a-InGaZnO₄ (cooling rate 270 K/ps), O atom (bonded to 3 In; to 3 In and 1 Ga without the defect; 2.08 Å from the defect) at an O vacancy (charge +2; the missing O was bonded to 3 In and 1 Ga; nearest metals In at 2.2 Å, In at 2.3 Å, Ga at 2.3 Å, In at 2.7 Å and In at 3.4 Å) by LAK on r2SCAN geometries (remark: such values missed their lab check; a learned potential made the glass; the structure isn't a minimum in HSE06) -> C_Q(¹⁷O) 5.70 MHz
amorphous In-Ga-Zn oxide (In:Ga:Zn = 3:1:2), O atom (bonded to 2 In, 1 Ga and 1 Zn; 3.50 Å from the defect) at interstitial H (charge -1; as a hydroxyl; nearest metals Ga at 2.4 Å, In at 2.6 Å, Zn at 2.7 Å, In at 2.7 Å and In at 2.9 Å) by LAK on r2SCAN geometries (remark: such values missed their lab check; a learned potential made the glass; metals trap two of the electrons, and in HSE06 such forms are almost never as stable as charge +1; includes a lasting rearrangement of the glass) -> C_Q(¹⁷O) -1.83 MHz
amorphous phase of In-Ga-Zn-O with 2:1:1 cation stoichiometry, O atom (bonded to 1 In, 1 Ga and 1 Zn; 2.99 Å from the defect) at an O vacancy (charge +2; the missing O was bonded to 1 In, 1 Ga and 2 Zn; nearest metals Zn at 1.9 Å, In at 2.4 Å, Zn at 2.8 Å, Ga at 2.8 Å and Ga at 3.6 Å) by HSE06 on r2SCAN geometries (remark: such values missed their lab check; a learned potential made the glass; includes a lasting rearrangement of the glass) -> C_Q(¹⁷O) 5.70 MHz
amorphous In-Ga mixed oxide with a molar In-to-Ga ratio of 1:1, O atom (bonded to 2 In and 1 Ga at 1.85 to 2.12 Å), quenched, defect-free, sample ID 1 by LAK on r2SCAN geometries (remark: such values missed their lab check; a learned potential made the glass) -> C_Q(¹⁷O) 5.67 MHz
amorphous phase of In-Ga-Zn-O with 1:3:2 cation stoichiometry, O atom (neighbours Ga at 1.85 Å (which has 4 O), Ga at 1.88 Å (4 O), In at 2.12 Å (5 O); 3.12 Å from the defect) at an O vacancy (charge +2; the missing O was bonded to 1 In and 2 Ga; nearest metals Ga at 2.2 Å, In at 2.6 Å, Ga at 3.0 Å, Zn at 3.4 Å and In at 3.5 Å) by LAK on r2SCAN geometries (remark: such values missed their lab check; a learned potential made the glass; includes a lasting rearrangement of the glass) -> C_Q(¹⁷O) 3.73 MHz, asymmetry parameter η of the electric field gradient tensor 0.16
amorphous Ga-Zn oxide (Ga:Zn = 1:1), O atom (bonded to 1 Ga and 2 Zn; 2.53 Å from the defect) at an O vacancy holding two H (charge 0; as two H on metals; the missing O was bonded to 2 Ga and 1 Zn; nearest metals Ga at 1.8 Å, Zn at 1.9 Å, Ga at 2.2 Å, Zn at 3.2 Å and Ga at 3.2 Å) by HSE06 on r2SCAN geometries (remark: such values missed their lab check; a learned potential made the glass; the sign means little, as η is near 1) -> C_Q(¹⁷O) 2.92 MHz
amorphous phase of In-Ga-Zn-O with 4:1:1 cation stoichiometry, O atom (bonded to 3 In at 2.08 to 2.13 Å), quenched, defect-free, sample ID 3 by r2SCAN with semicore states (remark: such values missed their lab check; a learned potential made the glass) -> C_Q(¹⁷O) 5.38 MHz
amorphous Ga-Zn mixed oxide with a molar Ga-to-Zn ratio of 5:1, O atom (bonded to 3 Ga at 1.84 to 1.89 Å), quenched, defect-free, sample ID 1 by HSE06 on r2SCAN geometries (remark: such values missed their lab check; a learned potential made the glass) -> C_Q(¹⁷O) 5.20 MHz
amorphous In-Zn mixed oxide with a molar In-to-Zn ratio of 1:3, O atom (bonded to 1 In and 3 Zn; 3.01 Å from the defect) at an O vacancy holding two H (charge +2; as one H on metal and a hydroxyl; the missing O was bonded to 2 In and 2 Zn; nearest metals Zn at 1.8 Å, Zn at 2.3 Å, In at 2.5 Å, In at 2.6 Å and Zn at 2.8 Å) by LAK on r2SCAN geometries (remark: such values missed their lab check; a learned potential made the glass; the sign means little, as η is near 1) -> C_Q(¹⁷O) -1.98 MHz
amorphous phase of In-Ga-Zn-O with 1:1:2 cation stoichiometry, O atom (bonded to 1 Ga and 2 Zn; 2.92 Å from the defect) at interstitial H (charge -1; as a hydroxyl; nearest metals Zn at 2.4 Å, Ga at 2.6 Å, Ga at 2.7 Å, Zn at 3.0 Å and Ga at 3.0 Å) by HSE06 on r2SCAN geometries (remark: such values missed their lab check; a learned potential made the glass; metals trap two of the electrons, and in HSE06 such forms are almost never as stable as charge +1; the sign means little, as η is near 1) -> C_Q(¹⁷O) 4.77 MHz
amorphous phase of In-Ga-Zn-O with 4:2:3 cation stoichiometry, O atom (bonded to 2 In and 1 Zn at 1.89 to 2.10 Å), quenched, defect-free, sample ID 1 by r2SCAN with semicore states (remark: such values missed their lab check; a learned potential made the glass) -> C_Q(¹⁷O) 6.14 MHz
amorphous phase of In-Ga-Zn-O with 1:3:6 cation stoichiometry, O atom (bonded to 3 Zn at 1.86 to 1.92 Å) (the lower in coupling of 2 such), quenched, defect-free, sample ID 1 by r2SCAN with semicore states (remark: such values missed their lab check; a learned potential made the glass) -> C_Q(¹⁷O) 3.58 MHz
amorphous phase of In-Ga-Zn-O with 2:1:2 cation stoichiometry, O atom (bonded to 3 In and 1 Zn at 1.88 to 2.38 Å), quenched, defect-free, sample ID 2 by r2SCAN with semicore states (remark: such values missed their lab check; a learned potential made the glass) -> C_Q(¹⁷O) 3.41 MHz
amorphous In-Ga-Zn oxide (In:Ga:Zn = 5:1:3), O atom (bonded to 2 In, 1 Ga and 1 Zn at 1.98 to 2.18 Å), defect-free, quenched sample 3 by r2SCAN with semicore states (remark: such values missed their lab check; a learned potential made the glass) -> C_Q(¹⁷O) 1.67 MHz
amorphous phase of In-Ga-Zn-O with 3:2:1 cation stoichiometry, O atom (bonded to 1 In, 1 Ga and 1 Zn at 1.80 to 2.11 Å) (the higher in coupling of 2 such), quenched, defect-free, sample ID 2 by r2SCAN with semicore states (remark: such values missed their lab check; a learned potential made the glass) -> C_Q(¹⁷O) 4.70 MHz
amorphous phase of In-Ga-Zn-O with 1:4:1 cation stoichiometry, O atom (bonded to 1 In, 1 Ga and 2 Zn; 3.59 Å from the defect) at an O vacancy holding one H (charge -1; as H on metal; the missing O was bonded to 1 In and 2 Ga; nearest metals Ga at 1.4 Å, In at 1.9 Å, Ga at 2.1 Å, In at 3.4 Å and Ga at 3.5 Å) by r²SCAN (remark: such values missed their lab check; a learned potential made the glass; metals trap two of the electrons, and in HSE06 such forms are almost never as stable as charge +1) -> C_Q(¹⁷O) -3.44 MHz, asymmetry parameter η of the electric field gradient tensor 0.26
amorphous phase of In-Ga-Zn-O with 5:1:6 cation stoichiometry, O atom (bonded to 1 In, 1 Ga and 2 Zn; 3.58 Å from the defect) at an O vacancy holding one H (charge +1; as H on metal; the missing O was bonded to 2 In and 2 Zn; nearest metals Zn at 1.9 Å, In at 2.0 Å, In at 2.2 Å, Zn at 2.4 Å and Zn at 3.0 Å) by HSE06 on r2SCAN geometries (remark: such values missed their lab check; a learned potential made the glass) -> C_Q(¹⁷O) -2.26 MHz
amorphous In₂O₃ (a-In₂O₃), O atom (bonded to 3 In at 2.01 to 2.12 Å), quenched, defect-free, sample ID 4 by HSE06 on r2SCAN geometries (remark: such values missed their lab check; a learned potential made the glass) -> C_Q(¹⁷O) 4.31 MHz
amorphous In-Ga-Zn oxide (In:Ga:Zn = 10:1:1), O atom (bonded to 2 Ga and 1 Zn; 2.84 Å from the defect) at an O vacancy holding two H (charge 0; as two H on metals; the missing O was bonded to 2 In, 1 Ga and 1 Zn; nearest metals Ga at 2.2 Å, Zn at 2.2 Å, In at 2.2 Å, In at 2.3 Å and In at 3.6 Å) by HSE06 on r2SCAN geometries (remark: such values missed their lab check; a learned potential made the glass) -> C_Q(¹⁷O) 4.56 MHz
amorphous In-Zn mixed oxide with a molar In-to-Zn ratio of 1:5, O atom (bonded to 3 In and 2 Zn; to 2 In and 2 Zn without the defect; 3.49 Å from the defect) at an O vacancy (charge 0; the missing O was bonded to 3 In and 2 Zn; nearest metals In at 1.5 Å, Zn at 2.2 Å, Zn at 2.3 Å, In at 2.6 Å and In at 2.6 Å) by HSE06 on r2SCAN geometries (remark: such values missed their lab check; a learned potential made the glass) -> C_Q(¹⁷O) 2.71 MHz
amorphous In-Ga mixed oxide with a molar In-to-Ga ratio of 3:1, O atom (bonded to 4 In; 3.21 Å from the defect) at interstitial H (charge +1; as a hydroxyl; nearest metals In at 2.8 Å, Ga at 2.9 Å, In at 2.9 Å, In at 3.1 Å and In at 3.1 Å) by LAK on r2SCAN geometries (remark: such values missed their lab check; a learned potential made the glass; includes a lasting rearrangement of the glass) -> C_Q(¹⁷O) -2.18 MHz
amorphous In-Ga-Zn oxide (In:Ga:Zn = 1:2:1), O atom (bonded to 1 In and 2 Ga; to 1 In, 2 Ga and 1 Zn without the defect; 2.62 Å from the defect) at an O vacancy (charge +2; the missing O was bonded to 2 In and 1 Ga; nearest metals In at 2.4 Å, Ga at 2.6 Å, Ga at 2.8 Å, In at 3.0 Å and Ga at 3.2 Å) by LAK on r2SCAN geometries (remark: such values missed their lab check; a learned potential made the glass) -> C_Q(¹⁷O) 4.00 MHz
amorphous phase of In-Ga-Zn-O with 1:1:4 cation stoichiometry, O atom (bonded to 1 Ga and 3 Zn; 3.86 Å from the defect) at interstitial H (charge -1; as H on metal; nearest metals Ga at 1.6 Å, Zn at 2.6 Å, Zn at 2.9 Å, Zn at 3.0 Å and Zn at 3.0 Å) by r²SCAN (remark: such values missed their lab check; a learned potential made the glass; usually not the lowest form at this charge; the sign means little, as η is near 1) -> C_Q(¹⁷O) -2.57 MHz, asymmetry parameter η of the electric field gradient tensor 0.98
amorphous Ga-Zn mixed oxide with a molar Ga-to-Zn ratio of 1:5, O atom (bonded to 1 Ga and 3 Zn at 1.91 to 2.05 Å), quenched, defect-free, sample ID 2 by r2SCAN with semicore states (remark: such values missed their lab check; a learned potential made the glass; the sign means little, as η is near 1) -> C_Q(¹⁷O) -3.29 MHz